{"compound": "4H-carborundum", "system": "Ti_Si-Cl_C, 4H polytype, charge +1, spin 1, on the quasi-cubic site of C and the quasi-cubic site of Si, about Cs symmetry, nucleus: Ti with 4 C at 1.96 to 2.38 Å, 1 Cl at 2.41 Å and 1 Si at 2.63 Å, part of the defect and with the most spin", "method": "PBEsol on HSE06 geometries", "remark": "the ground state is unsure", "Voronoi atomic spin population ρ [electrons]": 0.595}
{"compound": "ZrSiO4", "space_group": "I41/amd", "system": "N on O's site next to N on O's site, charge -1, spin 1/2, about C1 symmetry, nucleus: Si with 3 O at 1.62 to 1.63 Å and 1 N at 1.71 Å, 1.71 Å from the atom with the most spin", "method": "HSE06 hybrid DFT", "remark": "this charge is never the stable one", "Voronoi atomic spin population ρ [electrons]": 0.013, "spin-up minus spin-down s occupation in the atom's PAW sphere [electrons]": -0.003, "p-orbital spin population in the atom's PAW sphere [electrons]": -0.003, "Nd↑ − Nd↓ in the atom's PAW sphere [electrons]": 0.009}
{"compound": "ordered Hf0.5Zr0.5O2", "space_group": "Pc", "system": "H_i-Y_Hf, polar orthorhombic phase, Hf and Zr in alternate (001) planes, charge -1, spin 1/2, about C1 symmetry, nucleus: Zr with 7 O at 2.10 to 2.30 Å and 1 H at 2.57 Å, with the most spin", "method": "r2SCAN on HSE06 geometries", "remark": "this charge is never the stable one", "Voronoi atomic spin population ρ [electrons]": 0.310}
{"compound": "monoclinic HfO2", "space_group": "P21/c", "system": "Al on Hf's site next to Si on Hf's site, charge 0, spin 1/2, about C1 symmetry, nucleus: Hf with 7 O at 2.03 to 2.32 Å, 2.14 Å from the atom with the most spin", "method": "HSE06 hybrid DFT", "remark": "a lower, rearranged state exists", "Voronoi atomic spin population ρ [electrons]": -0.005, "Nd↑ − Nd↓ in the atom's PAW sphere [electrons]": -0.004}
{"compound": "diamond cubic elemental silicon", "system": "F_i-Se_Si, charge 0, spin 1/2, about Cs symmetry, nucleus: Si with 3 Si at 2.34 to 2.35 Å and 1 Se at 2.42 Å, with the most spin, mean of 2 alike", "method": "HSE06 hybrid DFT", "remark": "probably depends on the cell's size; sensitive to the k-mesh", "Voronoi atomic spin population ρ [electrons]": 0.064, "spin-up minus spin-down s occupation in the atom's PAW sphere [electrons]": 0.001, "p-orbital spin population in the atom's PAW sphere [electrons]": 0.019, "Nd↑ − Nd↓ in the atom's PAW sphere [electrons]": 0.001}
{"compound": "zinc-blende GaAs", "space_group": "F-43m", "system": "Mn on Ga's site, charge 0, spin 2, about C3v symmetry, nucleus: Ga with 4 As at 2.43 to 2.46 Å, 4.04 Å from the atom with the most spin, mean of 6 alike", "method": "r2SCAN on HSE06 geometries", "Voronoi atomic spin population ρ [electrons]": 0.014}
{"compound": "rutile (titania)", "system": "Ru_Ti, charge +3, spin 1/2, about Cs symmetry, nucleus: Ti with 6 O at 1.88 to 2.14 Å, 3.68 Å from the atom with the most spin, mean of 4 alike", "method": "DD-PBE0 on HSE06 geometries", "Voronoi atomic spin population ρ [electrons]": 0.003}
{"compound": "diamond-cubic germanium", "space_group": "Fd-3m", "system": "Co_i, at the measured lattice, charge +1, spin 1, about Td symmetry, nucleus: Ge with 4 Ge at 2.45 to 2.49 Å and 1 Co at 2.85 Å, 2.85 Å from the atom with the most spin, mean of 6 alike", "method": "r2SCAN on HSE06 geometries", "Voronoi atomic spin population ρ [electrons]": -0.009}
{"compound": "monoclinic ZrO2", "space_group": "P21/c", "system": "Y on Zr's site next to interstitial H, charge +1, spin 1/2, about C1 symmetry, nucleus: Zr with 7 O at 2.06 to 2.31 Å, 2.13 Å from the atom with the most spin", "method": "HSE06 hybrid DFT", "remark": "a lower, rearranged state exists", "Voronoi atomic spin population ρ [electrons]": -0.007, "spin-up minus spin-down s occupation in the atom's PAW sphere [electrons]": -0.002, "p-orbital spin population in the atom's PAW sphere [electrons]": -0.001, "Nd↑ − Nd↓ in the atom's PAW sphere [electrons]": -0.006}
{"compound": "hexagonal lanthanum(III) oxide", "space_group": "P-3m1", "system": "Si_La, charge 0, spin 1/2, about Cs symmetry, nucleus: La with 7 O at 2.35 to 2.74 Å, 8.64 Å from the atom with the most spin", "method": "DD-PBE0 on HSE06 geometries", "remark": "this charge is never the stable one; probably depends on the cell's size", "Voronoi atomic spin population ρ [electrons]": 0.003}
{"compound": "rutile SnO2", "space_group": "P42/mnm", "system": "In on Sn's site next to In on Sn's site, charge -1, spin 1/2, about Cs symmetry, nucleus: Sn with 6 O at 2.04 to 2.07 Å, 4.89 Å from the atom with the most spin, mean of 2 alike", "method": "DD-PBE0 on HSE06 geometries", "Voronoi atomic spin population ρ [electrons]": 0.000}
{"compound": "wurtzite gallium(III) nitride", "system": "Sc_Ga-Cd_Ga, charge 0, spin 1/2, about Cs symmetry, nucleus: Cd with 4 N at 2.14 to 2.28 Å, part of the defect, 2.28 Å from the atom with the most spin", "method": "HSE06 hybrid DFT", "Voronoi atomic spin population ρ [electrons]": 0.041, "spin-up minus spin-down s occupation in the atom's PAW sphere [electrons]": -0.017, "p-orbital spin population in the atom's PAW sphere [electrons]": 0.023, "Nd↑ − Nd↓ in the atom's PAW sphere [electrons]": 0.042, "f component of the site's PAW-sphere spin magnetisation [electrons]": 0.003}
{"compound": "sinoite (disilicon dinitride oxide)", "system": "Cr_Si, charge -1, spin 3/2, about C1 symmetry, nucleus: Si with 1 O at 1.63 Å and 3 N at 1.68 to 1.73 Å, 3.08 Å from the atom with the most spin", "method": "HSE06 hybrid DFT", "Voronoi atomic spin population ρ [electrons]": 0.007, "spin-up minus spin-down s occupation in the atom's PAW sphere [electrons]": 0.002, "p-orbital spin population in the atom's PAW sphere [electrons]": 0.003, "Nd↑ − Nd↓ in the atom's PAW sphere [electrons]": 0.001}
{"compound": "tetragonal SrTiO3", "space_group": "I4/mcm", "system": "Tc on Ti's site, charge +2, spin 1/2, about C1 symmetry, nucleus: Ti with 6 O at 1.89 to 2.01 Å, 3.94 Å from the atom with the most spin", "method": "PBEsol on HSE06 geometries", "remark": "some of the distortion may be the host's own", "Voronoi atomic spin population ρ [electrons]": 0.015}
{"compound": "hafnium orthosilicate (HfSiO4)", "space_group": "I4_1/amd", "system": "V_Hf-F_O, charge 0, spin 1/2, about C1 symmetry, nucleus: O with 1 Si at 1.61 Å and 2 Hf at 2.13 to 2.27 Å, 2.73 Å from the atom with the most spin", "method": "r2SCAN on HSE06 geometries", "remark": "this charge is never the stable one", "Voronoi atomic spin population ρ [electrons]": 0.034}
{"compound": "zinc-blende gallium(III) phosphide", "space_group": "F-43m", "system": "Hf_Ga, charge -1, spin 1, about C3v symmetry, nucleus: P with 4 Ga at 2.35 to 2.36 Å, 5.98 Å from the atom with the most spin, mean of 6 alike", "method": "DD-PBE0 on HSE06 geometries", "Voronoi atomic spin population ρ [electrons]": 0.010}